According to PBEsol, CuBO₂ (P2₁/c) has a crystal density of 3.978 g/cm³, a nearest-neighbor distance averaged over all atoms of 1.490 Å, an a-axis length of 6.476 Å, a lattice constant b of 4.569 Å, a c of 6.202 Å and a β (conventional cell) of 104.6 °.

According to PBE, ZrAl3-type MnPd₃ (AFM, alternating (110) planes) has a crystal density of 10.29 g/cm³ and a nearest-neighbor distance averaged over all atoms of 2.768 Å.

According to r2SCAN, C15 ZrCo2 (Fd-3m) has a crystal density of 8.680 g/cm³, a nearest-neighbor distance averaged over all atoms of 2.557 Å, an a-axis length of 6.840 Å and a mean bond length between the Co site and its 6 nearest neighbours of 2.418 Å. Measurements on it find a density of 8.46 g/cm³ and a = 6.935 Å (MgCu2 type).

At the rVV10 level, GeSnO2 (P4mm) shows a crystal density of 5.518 g/cm³, a nearest-neighbor distance averaged over all atoms of 2.161 Å, an a-axis length of 3.773 Å, a c of 4.721 Å and a mean bond length between the Ge site and its 4 nearest neighbours of 2.133 Å.

At the PBEsol level, MnNiO₂ (P4/mmm) shows a crystal density of 6.447 g/cm³, a nearest-neighbor distance averaged over all atoms of 2.073 Å, an a-axis length of 3.008 Å, a c of 4.146 Å and a mean bond length between the Mn site and its 6 nearest neighbours of 2.109 Å.

At the PBE+D3(BJ) level, SnS₂ (P6₃/mmc) shows a crystal density of 4.584 g/cm³, a nearest-neighbor distance averaged over all atoms of 2.624 Å, an a-axis length of 3.587 Å, a c of 11.89 Å and a shortest interatomic distance involving Sn of 2.624 Å. Experimentally, SnS2 (hexagonal, P-3m1) has a density of 4.5 g/cm³.

At the PBE level, BiAsO₄ (P4̄m2) shows a crystal density of 7.254 g/cm³, a nearest-neighbor distance averaged over all atoms of 2.059 Å, an a-axis length of 3.645 Å, a c of 5.995 Å and a mean bond length between the As site and its 4 nearest neighbours of 1.996 Å. In experiments on BiAsO4 (rooseveltite, monazite type, P21/c), the density is 7.21 g/cm³ (from X-ray cell).

At the PBE level, Li4H3O3Cl (P21/m) shows a crystal density of 1.509 g/cm³, a nearest-neighbor distance averaged over all atoms of 1.460 Å, an a-axis length of 5.410 Å, a lattice constant b of 7.433 Å, a c of 6.273 Å and a β (conventional cell) of 94.52 °.

At the PBE level, LiBiO₂ (R3̄m) shows a crystal density of 7.471 g/cm³, a nearest-neighbor distance averaged over all atoms of 2.388 Å, an a-axis length of 3.468 Å, a c of 15.87 Å and a mean bond length between the Li site and its 6 nearest neighbours of 2.376 Å.

According to rev-vdW-DF2, CrNbTe4 (P2/m) has a crystal density of 6.944 g/cm³, a nearest-neighbor distance averaged over all atoms of 2.722 Å, an a-axis length of 6.355 Å, a lattice constant b of 3.716 Å, a c of 6.635 Å and a β (conventional cell) of 90.27 °.

According to PBE, CaZrCSe (P3m1) has a crystal density of 3.482 g/cm³, a nearest-neighbor distance averaged over all atoms of 2.271 Å, an a-axis length of 4.261 Å, a c of 6.741 Å and a mean bond length between the Ca site and its 3 nearest neighbours of 2.555 Å.

According to PBE, Li₆NBr₃ (I4/m) (relaxed from the Cm phase) has a crystal density of 2.724 g/cm³, a nearest-neighbor distance averaged over all atoms of 2.148 Å, an a-axis length of 6.354 Å, a c of 8.919 Å and a shortest interatomic distance involving Li of 1.904 Å.